At the r²SCAN molecular dynamics level, one impact of a neutral 25 eV Ar atom on Si(111):H (one H per top Si atom) after exchange of 7.8 H per nm² for Br (normal incidence, aim point 0.1 Å from the highest-lying Si, line–atom distances 0.10 Å (Br, 2.2 Å above top) and 0.10 Å (Si, at top), 0 K slab, depth = distance below the highest host atom, negative when above) (remark: one trajectory, not a mean) shows a kinetic energy of the projectile (at 1.2 fs) of 25.02 eV, a kinetic energy of the projectile (at 7.1 fs) of 24.98 eV, a kinetic energy of the projectile (at 13 fs) of 24.34 eV, a kinetic energy of the projectile (at 19.2 fs) of 19.48 eV, a kinetic energy of the projectile (at 26.8 fs) of 1.65 eV and a kinetic energy of the projectile (at 33.9 fs) of 2.46 eV.
According to r²SCAN molecular dynamics, one impact of a neutral 25 eV Ar atom on β-phase Si3N4(0001) functionalized with 6.0 OH nm⁻² and 6.0 NH nm⁻² (along the normal, aimed 0.1 Å from the highest Si atom, closest distance of the line 0.96 Å to O 1.2 Å above the top and 1.84 Å to H 1.1 Å above the top, with the slab at 0 K, depths taken from the host's highest atom, positive beneath, negative above) (remark: the total energy wasn't well conserved; one trajectory, not a mean) has a kinetic energy of the projectile (at 38.8 fs) of 2.86 eV, a kinetic energy of the projectile (at 61.3 fs) of 1.80 eV, a kinetic energy of the projectile (at 79.3 fs) of 3.14 eV, a kinetic energy of the projectile (at 94.2 fs) of 4.09 eV, a kinetic energy of the projectile (at 107.4 fs) of 4.55 eV and a kinetic energy of the projectile (at 120.9 fs) of 4.63 eV.
According to r²SCAN molecular dynamics, one impact of a neutral 5 eV H atom on clean TiN(100) surface (normal incidence, aim offset 0.1 Å from the highest Ti atom, miss distances 0.10 Å from Ti at 0.2 Å depth and 0.10 Å from N at 2.2 Å depth, slab 0 K, depth below the host's highest atom, negative above) (remark: one trajectory, not a mean; leaves out the loss to the electrons, which may be larger) has a kinetic energy of the projectile (at 11 fs) of 5.82 eV.
According to r²SCAN molecular dynamics, one impact of a neutral 25 eV Ar atom on α-cristobalite SiO2(101) with 4.9 single silanols per nm², after adding 2.5 HCl per nm² (incident along the normal, on a line that passes 1.64 Å from O 0.3 Å below the top and 1.97 Å from H at the top, slab at 0 K, depths below the host's highest atom, negative above it) (remark: the total energy wasn't well conserved; one trajectory, not a mean) has a kinetic energy of the projectile (at 37 fs) of 20.65 eV, a kinetic energy of the projectile (at 43.5 fs) of 17.99 eV, a kinetic energy of the projectile (at 54.8 fs) of 3.74 eV, a kinetic energy of the projectile (at 90.8 fs) of 2.44 eV, a kinetic energy of the projectile (at 165.8 fs) of 0.59 eV and a kinetic energy of the projectile (at 285.8 fs) of 0.57 eV.